DFT results

formula; symmetry; case; theory; remark; heat of formation [eV atom⁻¹]
monoclinic Zr2TiS4Se2; Cm; two-dimensional structure, number of layers: 1; optB88-vdW; doubtful: it includes the strain energy of another functional's geometry; -1.52
tetragonal Hf4VGa3; I4/mcm; -; DFT-r2SCAN; -; -0.44
tetragonal BaIn6Ga2; P4/mmm; -; DFT-PBEsol; -; -0.19
fergusonite LaNbO4; C2/c; -; DFT-PBEsol; -; -3.21
triclinic ZrTiSi4; P-1; -; OFR2; doubtful: it includes the strain energy of another functional's geometry; -0.56
monoclinic In4GaAlSb6; C2; -; DFT-r2SCAN; -; 0.02
monoclinic Ni8Au3; C2/m; -; DFT-PBEsol; -; 0.08
Pd4Cd4Ag; Imm2; -; DFT-r2SCAN; -; -0.30
NbMoPd4; Pmmm; -; PET-MAD-S 1.6 (machine-learned potential); -; -0.25
CaIrGa3; I4mm; -; PET-MAD-S 1.6 (machine-learned potential); -; -0.56
TaNiAl2; P4/mmm; -; DFT-r2SCAN; -; -0.49
tetragonal RhAuCu2; P4/mmm; -; DFT-r2SCAN; -; 0.04
trigonal Ga2Al2P3Sb; P3m1; -; PET-OMat-S (machine-learned potential); -; -0.38
rhombohedral NaAg2InCl6; R3; -; MS1; doubtful: it includes the strain energy of another functional's geometry; -1.01
trigonal HfTi3Al2; P-3m1; -; SOGGA; -; -0.31
AgCuAl; I4mm; -; r2SCAN+D3(BJ); doubtful: it includes the strain energy of another functional's geometry; -0.09
orthorhombic Pt2GeBi; Pbcm; -; PET-MAD-S 1.6 (machine-learned potential); -; -0.35
WReS4; P-1; sheet, 1 layer; rVV10; -; -0.60
tetragonal SrAuCuSi2; I-4m2; -; DFT-r2SCAN; -; -0.45
LiFePb2O6; C2/c; -; DFT-PBEsol; not the ground state; -1.08
tetragonal MnFe4Al3; P4/mmm; -; DFT-r2SCAN; doubtful: it relaxed to a cell whose proportions differ from the given one's by over 8%; -0.09
monoclinic Ti2Pt3Zn; C2/m; -; SOGGA; doubtful: it includes the strain energy of another functional's geometry; -0.83
monoclinic PVS4; C2/m; -; SevenNet-0 (machine-learned potential); doubtful: it includes the strain energy of another functional's geometry; -0.47
rhombohedral BiSbSeTe2; R-3m; two-dimensional structure, number of layers: 1; HSE06+D3(BJ); doubtful: it includes the strain energy of another functional's geometry; -0.13
tetragonal Nb8NiPt3; I4mm; -; DFT-PBEsol; -; -0.32
monoclinic Na2MoCl4F2; C2/m; -; DFT-PBEsol; -; -1.74
triclinic InAl3Sb2As2; P1; -; r2SCAN+SOC; doubtful: it includes the strain energy of another functional's geometry; -0.37
monoclinic LaAlNb2O8; P2; -; DFT-HSE06; -; -3.02
monoclinic Sn5Ge3P8; Cm; -; PET-OMat-S (machine-learned potential); doubtful: it includes the strain energy of another functional's geometry; 0.05
Nb10MoWSn4; I-42m; -; DFT-PBEsol; -; -0.19
monoclinic Y3ScTe8; C2; -; optPBE-vdW; doubtful: it includes the strain energy of another functional's geometry; -1.16
hexagonal Ba2Ag3In6; P-62m; -; DFT-r2SCAN; -; -0.37